First-principles data

| Crystal | Space group | System | Functional | Remark | me* [m_0] | observed |
|---|---|---|---|---|---|---|
| WO₃ | P4/nmm | -2% (001) biaxial strain | LDA | doubtful | 0.24 | unstrained WO3 (P21/c): electron mass = 0.9 m_e (298 K, approximate value) |